| compound | symmetry | case | theory | result |
|---|---|---|---|---|
| Ti8Co4SnSb3 | Cm | - | HSE06 hybrid DFT | calculated band-gap energy 0.00 eV |
| KAuCdS2 | P2/c | +0.5% uniaxial strain along [100] | r2SCAN meta-GGA | directional harmonic mean hole mass ⟨1/mh*⟩⁻¹ 0.955 m0; strain-induced change in total energy 0.027 meV atom⁻¹; uniaxial normal stress (compression negative) 0.112 GPa |
| AgFPbTe | P4/nmm | - | DFT (PBEsol) | CBM effective mass 0.26 m0 |
| Al5Fe6Ge | Cmmm | - | PET-OMat-S (machine-learned potential) | enthalpy of formation -0.30 eV/atom |
| C12H4N2Se2 | P-1 | - | rVV10 | enthalpy of formation 0.22 eV/atom |
| D022 Al3Zr | - | - | HSEsol | V/N 17.2 Å³/atom |
| AlMg3Pt4 | I4/mmm | - | DFT (PBEsol) | bulk modulus B0 152 GPa |
| Re2S7TeW2 | Pm | - | r2SCAN+D3(BJ) | V/N 18.6 Å³/atom |
| MgO6SrTaY | F-43m | keeping the BaMgYTaO6 lattice | MS2 | directional harmonic mean hole mass ⟨1/mh*⟩⁻¹ 1.150 m0 |
| AsCMo3 | Cmcm | ε_biax = +1.5% in the (001) plane | r2SCAN meta-GGA | V/N 13.9 Å³/atom |
| ZrNb3CrN5 | Imm2 | - | DFT (PBEsol) | net magnetic moment μ 0.15 μB/atom |
| CrPt6Au | P4/mmm | spins alternating (100) planes | DFT (PBEsol) | near-Fermi-level density of states (DOS, window half-width ≈ 0.4 eV) 1.077 states/eV per atom; largest atomic spin magnetic moment 2.305 Bohr magnetons |